Calculated properties

We ran r2SCAN, with independent particles on intermetallic NiAu6 [R-3m, No. 166] and found that its imaginary refractive index k of the film at 365 nm is 2.15 and its refractive index n of the film at 365 nm is 1.43.

We ran r2SCAN, with independent particles on titanium tungsten rhenium silicide (Ti3W2ReSi12) [C222, No. 21] and found that its imaginary refractive index k of the film at 365 nm is 2.45 and its refractive index n of the film at 365 nm is 4.02.

When manganese rhodium oxide (MnRhO4) [P2_1/c, No. 14] is calculated with r2SCAN+U, with independent particles, the imaginary refractive index k of the film at 365 nm is 1.40 and the refractive index n of the film at 365 nm is 2.89.

When BaNi4O8 [R-3m] is calculated with r2SCAN+U with the gap of HSE06, with independent particles, the imaginary refractive index k of the film at 365 nm is 0.87 and the refractive index n of the film at 365 nm is 3.15.

When intermetallic TiCuAl2 [P4/mmm, No. 123] is calculated with r2SCAN, with independent particles, the imaginary refractive index k of the film at 365 nm is 2.01 and the refractive index n of the film at 365 nm is 2.78.

When HfTa7Ge8As7Se [P4mm] is calculated with r2SCAN, with independent particles, the imaginary refractive index k of the film at 365 nm is 2.59 and the refractive index n of the film at 365 nm is 3.97.

We ran r2SCAN, with independent particles on yttrium carbide (Y4C5) [Pbam, No. 55] and found that its imaginary refractive index k of the film at 365 nm is 1.21 and its refractive index n of the film at 365 nm is 2.14.

When C40 NbSi2 [P6222] is calculated with r2SCAN, with independent particles, the imaginary refractive index k of the film at 365 nm is 2.60 and the refractive index n of the film at 365 nm is 3.96.

We ran r2SCAN with the gap of HSE06, with independent particles on Rh3Ir5Sb8Se6S2 [P1] and found that its imaginary refractive index k of the film at 365 nm is 2.67 and its refractive index n of the film at 365 nm is 4.07.

When FeOBr [Pmmn] is calculated with r2SCAN+U with the gap of HSE06, with independent particles, the imaginary refractive index k of the film at 365 nm is 0.73 and the refractive index n of the film at 365 nm is 2.83.

When molybdenum nickel boride (MoNiB) [Pnma, No. 62] is calculated with r2SCAN, with independent particles, the imaginary refractive index k of the film at 365 nm is 3.06 and the refractive index n of the film at 365 nm is 2.88.

When dysprosium lutetium lead boride (Dy2LuPbB) [P4/mmm, No. 123] is calculated with r2SCAN, with independent particles, the imaginary refractive index k of the film at 365 nm is 3.11 and the refractive index n of the film at 365 nm is 3.25.

We ran r2SCAN+rVV10 with the gap of HSE06, with independent particles on CdSiSb2 [I-42d] and found that its imaginary refractive index k of the film at 365 nm is 2.39 and its refractive index n of the film at 365 nm is 3.71.